At the r²SCAN level, HfPd5 (P-62m) shows a density of 12.64 g/cm³, an energy above competing phases of 39 meV/atom, a cohesive energy of 5.08 eV/atom and a states at Fermi level of 0.26 per eV per atom.
According to HSE, alpha-quartz-type AlPO4 has a computed band gap of 7.73 eV. Experiment gives AlPO4 (phase not stated) an optical gap of 8.1 eV.